Computed values

crystal  symmetry  case  theory  remark  result
zinc-blende indium(III) phosphide  F-43m, cubic  Si–P defect pair (Si_In–P_In), most stable configuration of each charge state  r²SCAN  -  Ω_rel for q = +1 with E_F at the valence-band maximum -24.9 Å^3; V_rel (q = +1, E_F = CBM) -11.2 Å^3; min. slope of formation energy vs. (001) biaxial tensile strain across orientational variants of the defect, q = +1, E_F = VBM 11 meV/%; largest (most positive) strain derivative of the formation energy among defect orientations, (001) biaxial tension, charge state +1, Fermi level at the valence band maximum 139 meV/%; dE_f/dε for uniaxial stress ∥ [110] (ε > 0 in tension, q = +1, E_F = E_VBM, min. over orientations) -82 meV/%; formation energy change per unit tensile strain under [110] uniaxial stress, highest value over orientations, q = +1, E_F at the valence band maximum 103 meV/%
cubic indium sesquioxide  -  Zn–Zn defect pair (Zn_In–Zn_In), most stable configuration of each charge state  HSE  not checked against measurements  relaxation volume ΔV_rel of the 0 charge state -5.8 Å^3; min. slope of formation energy vs. (001) biaxial tensile strain across orientational variants of the defect, charge 0 15 meV/%; largest (most positive or least negative) strain derivative of the formation energy among defect orientations, (001) biaxial tension, q = 0 158 meV/%; lowest slope of formation energy vs. tensile strain among defect orientations, uniaxial stress along [110], charge 0 -14 meV/%; rate of change of the formation energy with uniaxial-stress tensile strain along [110], q = 0, highest value over orientations 90 meV/%
tetragonal hafnium orthosilicate  I4_1/amd, tetragonal  interstitial In (In_i), in the lowest-energy configuration along its migration path  HSE  a rival form or path lies close; not checked against measurements  Ω_rel for q = +1 with E_F at the valence-band maximum 19.1 Å^3; V_rel (q = +1, E_F = CBM) 23.0 Å^3
4H-carborundum  -  O–Mg defect pair (O_C–Mg_Si), most stable configuration of each charge state  DD-r2SCAN  not checked against measurements  relaxation volume ΔV_rel of the 0 charge state 4.1 Å^3; rate of change of formation energy with (001) in-plane biaxial tensile strain at charge 0 -134 meV/%; lowest slope of formation energy vs. tensile strain among defect orientations, uniaxial stress along [100], charge 0 -56 meV/%; rate of change of the formation energy with uniaxial-stress tensile strain along [100], q = 0, highest value over orientations -47 meV/%
quartz-type germanium oxide  -  vacancy–Hf defect pair (V_Ge–Hf_Ge), most stable configuration of each charge state  HSE  not checked against measurements  relaxation volume ΔV_rel of the 0 charge state -20.0 Å^3; rate of change of formation energy with (001) in-plane biaxial tensile strain at charge 0 146 meV/%; lowest slope of formation energy vs. tensile strain among defect orientations, uniaxial stress along [100], charge 0 -19 meV/%; rate of change of the formation energy with uniaxial-stress tensile strain along [100], q = 0, highest value over orientations 137 meV/%
alpha-Al2O3  R-3c  Zn on Al's site next to Zn on Al's site, in its lowest form at each charge  HSEsol  not checked against measurements  Ω_rel for q = -1 with E_F at the valence-band maximum 9.1 Å^3; V_rel (q = -1, E_F = CBM) 1.2 Å^3
wurtzite beryllia  P6_3mc, hexagonal  vacancy–Li defect pair (V_Be–Li_Be), in the lowest-energy configuration along its migration path  HSE  the pair may not be bound; a rival form or path lies close; not checked against measurements  Ω_rel for q = -3 with E_F at the valence-band maximum 12.2 Å^3; V_rel (q = -3, E_F = CBM) -11.9 Å^3
cubic boron monoarsenide  -  interstitial Ar (Ar_i), in the lowest-energy configuration along its migration path  HSE  not checked against measurements  relaxation volume ΔV_rel of the 0 charge state 25.8 Å^3